NiAl (Pm-3m), randomly placed Zn atoms on Al sites, 6.1 per 100 lattice sites, or 12% of the Al sites by PBEsol → typical Zn–Zn nearest-neighbor distance 3.64 Å, typical interatomic distance from zinc to the closest aluminum atom 2.84 Å, typical interatomic distance from zinc to the closest nickel atom 2.48 Å, typical Al–Al nearest-neighbor distance 2.85 Å, typical interatomic distance from aluminum to the closest nickel atom 2.46 Å, typical Ni–Ni nearest-neighbor distance 2.83 Å
Cu (Fm-3m), randomly placed Zn atoms on Cu sites, 25.0 per 100 lattice sites by PBEsol → typical Zn–Zn nearest-neighbor distance 2.59 Å, typical interatomic distance from zinc to the closest copper atom 2.52 Å, typical Cu–Cu nearest-neighbor distance 2.52 Å